{"compound": "3C-SiC", "space_group": "F-43m", "system": "Fe on Si's site, 3C polytype, charge +1, spin 1/2, about D2d symmetry", "method": "PBEsol on HSE06 geometries", "remark": "the ground state is unsure; may be spin-contaminated; not a gapped ground state in this method", "net unpaired spin on all carbon atoms combined [electrons]": -0.02, "net unpaired spin on all iron atoms combined [electrons]": 0.93, "net unpaired spin on all silicon atoms combined [electrons]": 0.09}